Calculated properties

* a-SiO2 (4.1 OH/nm²), reaction O-[C4H12NSi]* + Ru(EtCp)(dmpd) → O-Ru(EtCp)* + [C4H12NSi]dmpd (Ru(EtCp)(dmpd) = (2,4-dimethylpentadienyl)(ethylcyclopentadienyl)ruthenium) at a full inhibitor layer of bis(dimethylamino)dimethylsilane (bound by SiMe2(NMe2)2 + H* → SiC4H12N* + C2H7N; 2.1 per nm²), supercell area of 1.45 nm²: r2SCAN+rVV10 (remark: not checked against measurements; from a constrained structure, not a true saddle; one patch of a glass that a learned potential made; the slab has a lower form) transition-state energy relative to the separated reactants 3.17 eV, surface reaction barrier starting from the adsorbed state 3.97 eV